Computed values

Q: What does r2SCAN+rVV10 with the gap of HSE06, with independent particles give for S5 Sb1 Se1 [P1]?
A: The maximum principal index of refraction at λ = 1550 nm is 2.62.

Task: estimate the HSE06 result for thallium tin sulfide (Tl4SnS4) [P21/c].
Answer: net magnetization 0.00 μB per atom

Task: estimate the r2SCAN result for manganese cobalt silicide (MnCo3Si4) [R3].
Answer: largest atomic magnetic moment 0.60 μB, saturation magnetisation μ_0M_s 0.27 T, magnitude of the spin polarisation P at the Fermi energy 40 % and energy gain of the FM state over the most stable alternative spin configuration 27 meV per magnetic atom

Q: What does r2SCAN give for mercuric tellurite [P-1]?
A: The net magnetization is 0.00 μB per atom.

Task: estimate the Meep, on r2SCAN+rVV10 result for intermetallic Ga2SnBi2 [I4/mmm].
Answer: ER of the wire-grid polarizer (WGP) at 248 nm 18.3 dB and wire-grid polarizer transmittance at 248 nm 58 %

Task: estimate the Boltzmann equation in r2SCAN+U result for Fe5 O16 P4 [P-1] (temperature: 300).
Answer: mean relative phonon linewidth at 300 K (BTE, r2SCAN+U) 2.34 % and proportion of κ_lat due to intermode phonon tunnelling at 300 K (Boltzmann transport, r²SCAN+U) 10.23 %

Q: What does r2SCANh give for lutetium tantalum oxide (Lu3TaO7) [C2221]?
A: The average volume per atom is 12.7 Å3/atom.

Task: estimate the AMSET without the carriers' screening of phonons (r2SCAN's bands fitted to HSE06's, with spin-orbit coupling) result for zirconium tin oxide (ZrSnO4) [P2/c] (temperature: 900, bands: hse06, carriers: electrons, doping: 19).
Answer: S (AMSET, n_e = 10¹⁹ cm⁻³, T = 900 K) -479 uV/K, (S²σ)_max (n-type, T = 900 K, AMSET) 6.2 μW/(cm K²), n-type PF_max at 900 K (AMSET, best axis) 9.6 μW/(cm K²), AMSET n-type PF_best/PF_worst at 900 K and the optimal doping for the best axis 3.5 and maximum n-type thermoelectric figure of merit at 900 K for an assumed κ_L 0.39